Computed values

1. InGeS₃, isolated sheet: r2SCAN+D3(BJ)-ATM ionization potential 6.59 eV
2. GaAl2As3 (P3m1), (11-20) surface, 8.0 Å film: HSE06@PBE calculated bandgap 1.79 eV
3. tetragonal CaAl₄ intermetallic (I4/mmm): GGA-PBEsol N(E) within ~0.4 eV of EF 0.364 states/eV per atom
4. orthorhombic lithium cyanide (LiCN) (Pnma): HSE calculated minimum direct band gap 7.483 eV
5. Co5Ge (Cmmm), neutral O interstitial, 36-atom cell: r²SCAN N(E) within ~0.4 eV of EF 0.716 states/eV per atom, spin polarization ratio near the Fermi energy -58.78 %, net spin magnetisation per cell 51.05 μ_B, maximum site-projected spin moment 1.968 μ_B
6. tetragonal ThCuAsO (P4/nmm): GGA-PBEsol compression modulus 140 GPa
7. orthorhombic CoNi₃Au₂Cu₂N₂ (Fmmm): GGA-PBEsol formation energy -0.04 eV/atom
8. tetragonal V₄Ru₄Ir₅ intermetallic (I4/m), (101) surface, thickness t = 10.5 Å: rev-vdW-DF2 N(E) within ~0.2 eV of EF 1.016 states/eV per atom
9. K2PdSe2 (Immm), neutral Se-on-Pd antisite, 35-atom cell, from the pure elements: AM05 (remark: doubtful: it includes the strain energy of another functional's geometry) energy of formation 0.51 eV
10. rhombohedral ordered AlP₀.₆As₀.₂Sb₀.₂ (R3m), (11-20) surface, thickness t = 4.0 Å: r²SCAN CBM depth below vacuum 3.64 eV
11. tetragonal HfTaC₂ (hafnium tantalum carbide) (P4/nmm), (101) surface, thickness t = 9.0 Å: GGA-PBEsol surface energy per unit area 4.03 J/m^2
12. orthorhombic Cs₂AgPbBr₃Cl₃ (Fmm2): HSE (remark: doubtful: the cell and its end members may not have kept one structure) E_mix (ref. Cs₂AgPbCl₆ and Cs₂AgPbBr₆, both I4/m) 3.925 meV per atom